DFT results

PtScF7 (P21/c) by DFT-r2SCAN → average QTAIM charge of Pt 2.11 e, average QTAIM charge of Sc 2.31 e, average QTAIM charge of F -0.63 e
ScBa<sub>3</sub>P<sub>3</sub> (Pnma) by r2SCAN+rVV10 → m<sub>e</sub>* along b 0.90 m₀, electron effective mass along [100] 1.1 m₀, electron effective mass m<sub>e</sub>* along the c direction 1.7 m₀
monoclinic OsICl6 (No. 12) by r2SCAN+rVV10 → m* of holes at 11° from the c-axis 1.1 m₀, hole effective mass along the b axis 1.5 m₀, m* of holes at 11° from the normal to (100) 1.7 m₀
NpMnBa<sub>2</sub>S<sub>6</sub> (C2/m) by DFT-r2SCAN → magnetic moment per atom 0.60 μ_B/atom
IrK<sub>2</sub>Cs<sub>3</sub>O<sub>6</sub> (C2/m) by DFT-r2SCAN → O 2p orbital occupancy per atom 5.0, E<sub>F</sub>-referenced center of mass of the occupied O 2p partial DOS -2.41 eV
RuTi<sub>4</sub>S<sub>8</sub> (C2/m) by DFT-r2SCAN → mean Bader atomic volume of titanium 8.9 Å^3, mean Bader atomic volume of ruthenium 14.0 Å^3, mean Bader atomic volume of sulfur 22.3 Å^3
Fe3Zn4 (I4/mmm) by DFT-r2SCAN → width of the photon-energy range with hyperbolic dispersion 0.00 eV, average interband ε₂ between 800 and 2500 nm 34
IrRhHf<sub>2</sub>Ge<sub>2</sub> (Pmc2<sub>1</sub>), 193Ir Mössbauer spectroscopy by DFT-r2SCAN → δ(Ir) relative to metallic Ir -0.12 mm/s
Ge2TeS (P21/m) by DFT-r2SCAN → K<sub>0</sub> 22 GPa
K<sub>3</sub>BF<sub>6</sub> (Cmc2<sub>1</sub>) by DFT-r2SCAN → ΔH<sub>f</sub> -3.06 eV atom⁻¹
Ni<sub>3</sub>MnSr<sub>2</sub>As<sub>4</sub> (P-4m2) by DFT-r2SCAN → magnetic moment at the Mn site 3.85 μB
CuHf<sub>2</sub>Ge (P2<sub>1</sub>/m) by DFT-r2SCAN → dip position in the reflection spectrum 430 nm, dip reflectivity R<sub>dip</sub> 34 %